First-principles data

formula; space group; system; theory; remark; result
HfMoC; P3m1; neutral Mo vacancy, calculated in a cell of 27 atoms; GGA-PBE; -; "mean outward shift of the defect site's first shell of neighbours 0.074 Å; largest shift of a host atom 0.087 Å"
AlGaN2; R-3m; neutral Al-on-Ga antisite, 28-atom cell; WC; -; "computed widest gap near the Fermi level 2.282 eV; computed gap between filled and empty levels 2.282 eV"
ZnGePAs; R3m; (11-20) slab, film 5.9 angstroms in thickness; PET-OMAD-S (machine-learned potential); -; surface energy 0.7 J/m²
TiGeSi; F222; (110) slab, film 6.3 angstroms in thickness; GGA-PBE; doubtful: it includes the strain energy of another functional's geometry; surface energy 1.6 J/m²